c-Si, vanadium in an interstitial position, charge +1, spin 2, about D2d symmetry, nucleus: Si with 4 Si at 2.35 to 2.36 Å, 4.52 Å from the atom with the most spin, mean of 8 alike / HSE06 (remark: the ground state is unsure; the isotropic part lacks core polarization) / eigenvalue of A(²⁹Si) closest to zero -3.23 MHz / ²⁹Si hyperfine parameter A_2 (principal values ordered by magnitude) -3.38 MHz / silicon-29 hyperfine interaction along the principal axis of strongest coupling -3.71 MHz
4H-SiC, fluorine in an interstitial position paired with a missing silicon atom (F_i–v_Si), 4H polytype, charge -1, spin 1, on the hexagonal site of Si, about Cs symmetry, nucleus: Si with 4 C at 1.82 to 1.90 Å, 1.82 Å from the atom with the most spin / HSE06 (remark: the isotropic part lacks core polarization) / eigenvalue of A(²⁹Si) closest to zero 11.2 MHz / ²⁹Si hyperfine parameter A_2 (principal values ordered by magnitude) 11.7 MHz / silicon-29 hyperfine interaction along the principal axis of strongest coupling 12.3 MHz
β-Si3N4, oxygen in an interstitial position paired with a missing silicon atom (O_i–v_Si), charge +3, spin 1/2, about C1 symmetry, nucleus: Si with 4 N at 1.72 to 1.83 Å, 2.74 Å from the atom with the most spin / HSE06 (remark: the isotropic part lacks core polarization) / eigenvalue of A(²⁹Si) closest to zero -16.6 MHz / ²⁹Si hyperfine parameter A_2 (principal values ordered by magnitude) -16.9 MHz / silicon-29 hyperfine interaction along the principal axis of strongest coupling -25.1 MHz
low quartz (SiO2), carbon dopant on a silicon site paired with a carbon dopant on a silicon site (C_Si–C_Si), charge +1, spin 1/2, about C1 symmetry, nucleus: Si with 4 O at 1.61 Å, 4.11 Å from the atom with the most spin / HSE06 (remark: the isotropic part lacks core polarization) / eigenvalue of A(²⁹Si) closest to zero -1.41 MHz / ²⁹Si hyperfine parameter A_2 (principal values ordered by magnitude) -1.47 MHz / silicon-29 hyperfine interaction along the principal axis of strongest coupling -2.82 MHz